Calculated properties

According to r2SCAN+U, KCrUO6 [P21/c] has a calculated least direct gap of 1.93 eV.
At the r²SCAN level, CuPtO2 [I4_122] shows a calculated least direct gap of 0.77 eV.
At the HSE level, Li3VS4 [P-43m] shows a calculated least direct gap of 3.27 eV.
At the HSE level, Na5Ag3F8 [R-3m] shows a calculated least direct gap of 3.79 eV.